Simulation summary

r²SCAN gives Pd5Hg3 in #65 a shear modulus of 36 GPa and a Young's modulus of 99 GPa.